DFT results

At the hybrid DFT (HSE06) level, the Ge(Si)–V(C) center in 4H-SiC in P6₃mc, #186 (on the hexagonal site of Si and the quasi-cubic site of C, magnetic moment 0 μB at charge 0 and 1 μB at charge -1, metastable configuration at charge -1) (remark: such energies were too low in their lab check) shows a vertical absorption energy for exciting an electron from the defect at charge -1 to the conduction band of 1.01 eV and a vertical luminescence energy for valence-band hole capture, initial defect charge -1 of 2.13 eV. At the hybrid DFT (HSE06) level, the C(As)–V(Ga) center in gallium arsenide (GaAs) (M_tot = 0 μ_B at q = 0, M_tot = 1 μ_B at q = -1, metastable state at q = -1) (remark: the same atoms are lower as another defect; the pair isn't bound at some charges; such energies were too low in their lab check) shows a vertical absorption energy for exciting an electron from the defect at charge -1 to the conduction band of 0.61 eV and a vertical luminescence energy for valence-band hole capture, initial defect charge -1 of 0.74 eV. At the DD-r²SCAN level, a N(O) center in hexagonal La₂O₃ in P3̄m1, #164 (M_tot = 0 μ_B at q = +1, M_tot = 1 μ_B at q = 0, metastable state at q = +1) (remark: one charge is never the lowest (negative U); a lower electronic state was found; the host also self-traps holes; such values missed their lab check) shows an E_opt (vertical), hole photoionization to the valence band from charge +1 of 5.92 eV. At the hybrid DFT (HSE06) level, a Cu(Ti) center in anatase TiO₂ in I4₁/amd, #141 (μ_tot(q = +1) = 4 μB, μ_tot(q = 0) = 3 μB) (remark: the same atoms are lower as another defect; the host also self-traps holes; such energies were too low in their lab check) shows an E_opt (vertical), hole photoionization to the valence band from charge +1 of 1.90 eV.